Calculated properties

| Crystal | Space group | System | Method | Result |
|---|---|---|---|---|
| Nb₄CuGa | I422 | - | r2SCAN | enthalpy of formation -0.14 eV per atom |
| NaLiMgSe₂ | I4̄m2 | - | TM | volume per atom 22.4 Å3/atom |
| NbMoSiGe | Pmm2 | - | PET-OMAD-S (machine-learned potential) | enthalpy of formation -0.32 eV per atom |
| BaSrH₃Cl | C2/m | - | r2SCAN | volume per atom 18.7 Å3/atom |
| Mg₂CdZn₂Te₅ | Imm2 | - | r2SCAN | crystal density 4.832 g/cm³; ⟨d_NN⟩ 2.723 Å; a 4.473 Å; b 4.478 Å; lattice parameter c 31.90 Å; average Te-site bond length (4 nearest neighbors) 2.749 Å |
| Al4C2SSe | I-4 | - | r2SCAN | a 5.099 Å; lattice parameter c 9.740 Å; crystal density 3.186 g/cm³; ⟨d_NN⟩ 2.080 Å; minimum distance from Se to its nearest neighbors 2.467 Å; maximum first-shell Se–neighbour separation r_max 2.467 Å |
| rhombohedral Al₄C₃ | - | under uniaxial strain of -1.2% in the [112̄0] direction | PBEsol+D3 | calculated smallest valence-to-conduction band gap at the same k-point 1.832 eV |
| Sc₂Ti₃Ir | R3̄m | - | r2SCAN | magnetization M 0.71 Bohr magnetons per atom |